Computed values

rev-vdW-DF2 gives C₂H₅ adsorbed on the MeCp-precovered Ru(0001) surface (1.9 MeCp/nm²) (surface cell area 1.59 nm²) a shortest bond from adsorbate C to surface Ru of 2.18 Å, a shortest bond from adsorbate H to surface Ru of 1.93 Å, a longest C-H bond length within the adsorbate of 1.17 Å and a C-C bond length within the adsorbate of 1.54 Å.